[RPBE on rescaled r2SCAN geometries] Ru2Al3 [#139], bound He–vacancy pair, with the vacancy on the Ru site,, He next to 9 Al and 5 Ru (remark: not checked against measurements): binding energy of interstitial He to the vacancy (positive if they attract, without zero-point energy) = 2.72 eV, binding energy of interstitial He to the vacancy (positive if they attract, with zero-point energy from r2SCAN) = 2.74 eV
[PBEsol on rescaled r2SCAN geometries] HfN [#225], bound He–vacancy pair, with the vacancy on the N site,, He next to 3 Hf and 3 N (remark: not checked against measurements): binding energy of interstitial He to the vacancy (positive if they attract, without zero-point energy) = 0.83 eV, binding energy of interstitial He to the vacancy (positive if they attract, with zero-point energy from r2SCAN) = 0.86 eV